## SnO2 (P42/mnm) with Mo on 3.12% of the Sn sites (8.6×10²⁰ cm⁻³), periodic array of neutral dopants, at the undoped r2SCAN lattice, no spin-orbit coupling
r2SCAN meta-GGA results
remark: not checked against measurements; dopant states pin the Fermi level, so the carrier count is an estimate
Mo character at the bottom of the conduction band: 0.7 %
CB edge exchange splitting (minority spin minus majority spin): 0.008 eV

## Mo-doped SnO2 (P42/mnm, 4.17% of Sn sites substituted, 1.1×10²¹ cm⁻³), periodic neutral impurities, r2SCAN lattice of the undoped host, spin-orbit coupling neglected
LAK on r2SCAN geometries results
remark: not checked against measurements
Mo character at the bottom of the conduction band: 0.8 %
CB edge exchange splitting (minority spin minus majority spin): 0.011 eV